| crystal | space group | functional | theoretical smallest direct gap [eV] |
|---|---|---|---|
| Zn2CdS3 | Cmc21 | DFT (PBE) | 1.660 |